We ran DFT-PBE on a neutral zinc monovacancy (site 1 of 2) in CdMg3O6Zn2 (Cm, monoclinic) (supercell size: 36 atoms) and found that its mean outward relaxation of the nearest neighbours around the defect is 0.232 angstrom and its largest displacement of a host atom is 0.331 angstrom.
When a neutral indium monovacancy in Au2CuIn (P4/mmm, tetragonal) (biaxially strained by +1% in the (001) plane, cell of 32 atoms) is calculated with DFT-PBE, the mean outward relaxation of the nearest neighbours around the defect is -0.102 angstrom and the largest displacement of a host atom is 0.194 angstrom.
When a neutral N vacancy (site 1 of 6) in In5AlN6 (P3m1) (36-atom cell) is calculated with DFT-PBE, the mean outward relaxation of the nearest neighbours around the defect is -0.069 angstrom and the largest displacement of a host atom is 0.107 angstrom.
When a neutral aluminum monovacancy (next to 6 Al, 2 Co, 2 Rh and 4 Ru) in Al3CoRhRu (Amm2, orthorhombic) (supercell size: 24 atoms) is calculated with DFT-PBEsol, the mean outward relaxation of the nearest neighbours around the defect is -0.020 angstrom and the largest displacement of a host atom is 0.076 angstrom.
When a neutral germanium antisite on the tin site (next to 1 Ge and 3 Sn) in ordered Sn0.5Ge0.25Si0.25 (R3m, rhombohedral) (supercell size: 28 atoms) is calculated with DFT-PBE, the mean outward relaxation of the nearest neighbours around the defect is -0.132 angstrom and the largest displacement of a host atom is 0.140 angstrom.
When a neutral tellurium monovacancy (next to 1 Cd and 3 Hg) in CdHgTe3Zn (P3m1, trigonal) (supercell size: 24 atoms) is calculated with DFT (r2SCAN), the mean outward relaxation of the nearest neighbours around the defect is -0.319 angstrom and the largest displacement of a host atom is 2.678 angstrom.
When a neutral hafnium monovacancy in ordered Hf0.5Zr0.5O2 (I41/a, tetragonal) (supercell size: 24 atoms) is calculated with DFT (r2SCAN), the mean outward relaxation of the nearest neighbours around the defect is 0.117 angstrom and the largest displacement of a host atom is 0.207 angstrom.
We ran DFT-PBEsol on a neutral germanium monovacancy (site 3 of 5) in ordered Sn0.1Si0.4Ge0.5 (Cm, monoclinic) (supercell size: 30 atoms) and found that its mean outward relaxation of the nearest neighbours around the defect is -0.527 angstrom and its largest displacement of a host atom is 2.135 angstrom.
When a neutral cadmium antisite on the mercury site in ordered Cd0.75Hg0.25Te (Pm, monoclinic) (supercell size: 32 atoms) is calculated with DFT-PBEsol, the mean outward relaxation of the nearest neighbours around the defect is -0.007 angstrom and the largest displacement of a host atom is 0.008 angstrom.
We ran DFT (r2SCAN) on a neutral copper monovacancy (12-fold site) in dicopper antimonide (P4/nmm, tetragonal) (supercell size: 24 atoms) and found that its mean outward relaxation of the nearest neighbours around the defect is -0.039 angstrom and its largest displacement of a host atom is 0.106 angstrom.
When a neutral aluminum monovacancy in D03 triiron aluminide (supercell size: 32 atoms) is calculated with DFT-PBE, the mean outward relaxation of the nearest neighbours around the defect is -0.208 angstrom and the largest displacement of a host atom is 0.208 angstrom.
When a neutral Ge vacancy (next to 2 Cr, 5 Ge and 3 Mo) in MoCr2Ge6 (C222) (36-atom cell) is calculated with DFT-PBE, the mean outward relaxation of the nearest neighbours around the defect is -0.090 angstrom and the largest displacement of a host atom is 0.330 angstrom.
We ran DFT-PBEsol on a neutral tin monovacancy in ordered Sn0.125Si0.875 (Pm, monoclinic) (-1% biaxial epitaxial strain on (001), i.e. {10-10} of the hexagonal parent, 32-atom simulation cell) and found that its mean outward relaxation of the nearest neighbours around the defect is -0.485 angstrom and its largest displacement of a host atom is 0.687 angstrom.
We ran DFT-PBEsol on a neutral antimony monovacancy in Ba2LaO6Sb (R-3, rhombohedral) (supercell size: 40 atoms) and found that its mean outward relaxation of the nearest neighbours around the defect is 0.245 angstrom and its largest displacement of a host atom is 0.320 angstrom.
When a neutral germanium monovacancy (site 3 of 3) in ordered Ge0.75Si0.25 (R-3m, rhombohedral) (supercell size: 32 atoms) is calculated with DFT-PBE, the mean outward relaxation of the nearest neighbours around the defect is -0.195 angstrom and the largest displacement of a host atom is 0.388 angstrom.
When a neutral indium monovacancy in ordered In0.5GaAl0.5O3 (R3, rhombohedral) (supercell size: 40 atoms) is calculated with DFT-PBE, the mean outward relaxation of the nearest neighbours around the defect is 0.114 angstrom and the largest displacement of a host atom is 0.214 angstrom.